DFT results

PBEsol ΔSCF on r²SCAN+rVV10 geometries gives a surface Zn atom (bonded to 3 O, and to O of the adsorbate; 1.4 Å below the adsorbate-free surface's top heavy atom; one of 2 alike) beside the adsorbed product of the step OH* + HCOOH → O2CH* + H2O on hydroxylated w-ZnO(0001) with a bridging OH coverage of 5.6 nm⁻² (surface concentration Γ = 0.92 nm⁻²) (remark: the slab has an unscreened polarization field; the slab's own field lowers the top's lines by roughly 0.2 eV against the substrate's; its calibration, in a metal, may not carry over; the product may have lower forms) a BE(Zn 2p3/2) relative to E_vac of the surface prior to adsorption (single-line experimental calibration) of 1024.26 eV.